Calculated properties

Calculations on the band of the scissor of NH2 bonded to Hf and N (one mode per cell) at the reacting site after the step O-HfCl3* + N2H4 → O-HfCl2(NHNH2)* + HCl (earlier: HfCl4 binds at O-H and loses Cl as HCl) on α-cristobalite SiO2(101) with a single-silanol density of 4.9 nm⁻² (1.6 nm² cell) with r²SCAN+rVV10 (remark: such values missed their lab check in r2SCAN+rVV10; the product may have lower forms) yield a harmonic wavenumber of 1631 cm-1 and a harmonic wavenumber with D in place of H of 1200 cm-1.
With HSE06 at r²SCAN's lattice, we obtain for the complex formed by interstitial H and Si-site vanadium in 4H-SiC (P63mc) (4H polytype, charge +1, C1 but nearly Cs symmetry, local vibrational mode: the highest of 2, mainly a stretch of C-H) (remark: rough, as the stretch pulls hard on its neighbours) a harmonic wavenumber of 3105 cm-1.
With DFT-PBEsol, we obtain for the band of the wag of AsH2 bonded to Si (one mode per cell) at the reacting site after the step AsH3(g) → AsH2* + H* (at the two atoms of one dimer (bare Si and bare Si)) on clean Si0.5Ge0.5(001)-2×1 (2.5 nm² cell) (remark: the product may have lower forms) a harmonic wavenumber of 559 cm-1.
With rev-vdW-DF2, we obtain for the band of the O-H stretch of OH bonded to two Zn (the higher in wavenumber of 2 such; one mode per cell) on amorphous InGaZnO4 with 6.9 OH/nm² (1.2 nm² cell) (remark: such values missed their lab check in r2SCAN+rVV10; one small patch, and a learned potential made the glass) a harmonic wavenumber of 3678 cm-1.
With RPBE at r²SCAN's lattice, we obtain for the C_N-B_Si complex in β-Si3N4 (charge +1, C1 symmetry, local vibrational mode: the 3rd highest of 3, in a phonon gap) (remark: its lab check passed, but had no case like this) a harmonic wavenumber of 818 cm-1.
With r²SCAN+rVV10, we obtain for the band of the bend of OH bonded to Ge (the lower in wavenumber of 2 such; one mode per cell) at the reacting site after the step O-H* + Hf(NEtMe)4 → O-Hf(NEtMe)3* + HNEtMe on Ge(100)-(2×1), with one OH and one H on each dimer, and every OH on the same side of the row (1.3 nm² cell) (remark: the product may have lower forms) a harmonic wavenumber of 959 cm-1 and a harmonic wavenumber with D in place of H of 708 cm-1.
With r²SCAN+rVV10, we obtain for the band of the bend of OH bonded to Hf (one mode per cell) at the reacting site before the step O-H* + WF6 → O-WF5* + HF on hydroxylated monoclinic HfO2(-111) with terminal and bridging OH densities of 2.3 and 2.3 nm⁻² respectively (1.3 nm² cell) (remark: such values missed their lab check in r2SCAN+rVV10) a harmonic wavenumber of 693 cm-1.
With rev-vdW-DF2, we obtain for the band of the antisymmetric Si-H stretch of SiH3 bonded to Si (2 modes per cell) at the reacting site before the step Si2H5* → SiH* + SiH4(g) (at two bonded surface atoms (Si-Si2H5 and Si-H)) on otherwise H-covered Si(110) (1.3 nm² cell) a harmonic wavenumber (intensity-weighted mean) of 2148 cm-1.
With HSE06 at r²SCAN's lattice, we obtain for the H_i-Zn_Al complex in alpha-Al2O3 (R-3c) (charge 0, C1 symmetry, local vibrational mode: the 2nd highest of 3, a bend or wag of H across its bond to O) a harmonic wavenumber of 1309 cm-1.
With HSE06 at r²SCAN's lattice, we obtain for the H_i-V_Al complex in AlN (charge -2, Cs symmetry, local vibrational mode: the 3rd highest of 3, a bend or wag of H across its bond to N) a harmonic wavenumber of 998 cm-1.
Calculations on a vacancy of O next to interstitial H in Si2N2O (Cmc21) (charge -2, C1 symmetry, local vibrational mode: the only one, mainly a stretch of Si-H) with PBEsol at r²SCAN's lattice yield a harmonic wavenumber of 1723 cm-1.
Calculations on the band of the in-plane vibration of H bonded to three W (the lower in wavenumber of 2 such; 2 modes per cell) at the reacting site after the step H2 → H* + H* (H2 dissociates at a bond to H) on clean W(110) surface (1.1 nm² cell) with rev-vdW-DF2 (remark: such values missed their lab check in r2SCAN+rVV10; the product may have lower forms) yield a harmonic wavenumber (intensity-weighted mean) of 734 cm-1.
Calculations on Ga on In's site next to interstitial O in bixbyite In2O3 (Ia-3) (charge +2, C1 symmetry, local vibrational mode: the 2nd highest of 2, an asymmetric O-O-O stretch) with PBEsol at r²SCAN's lattice (remark: its lab check passed, but had no case like this) yield a harmonic wavenumber of 637 cm-1.
Calculations on the H_i-Sr_Hf complex in ordered Hf0.5Zr0.5O2 (Pc) (polar orthorhombic phase, Hf and Zr in alternate (001) planes, charge -3, C1 symmetry, local vibrational mode: the 3rd highest of 3) with DFT-r2SCAN yield a harmonic wavenumber of 1127 cm-1 and a harmonic wavenumber (D in place of the defect's H) of 835 cm-1.
Calculations on gaseous SOCl⁻ (triplet, anion of: chlorooxosulfur) with ωB97X-D3(BJ) (remark: a ground state's spin is unsure) yield a harmonic wavenumber (mode 1 of 4 in ascending order) of 78 cm-1, a harmonic wavenumber (mode 2 of 4 in ascending order) of 80 cm-1, a harmonic wavenumber (mode 3 of 4 in ascending order) of 140 cm-1 and a harmonic wavenumber (mode 4 of 4 in ascending order) of 1147 cm-1.
With ωB97X-D3(BJ), we obtain for gaseous SnBr3⁻ (singlet, anion of: tin tribromide) a harmonic wavenumber (mode 1 of 6 in ascending order) of 63 cm-1, a harmonic wavenumber (mode 2 of 6 in ascending order) of 64 cm-1, a harmonic wavenumber (mode 3 of 6 in ascending order) of 84 cm-1, a harmonic wavenumber (mode 4 of 6 in ascending order) of 205 cm-1, a harmonic wavenumber (mode 5 of 6 in ascending order) of 205 cm-1 and a harmonic wavenumber (mode 6 of 6 in ascending order) of 224 cm-1.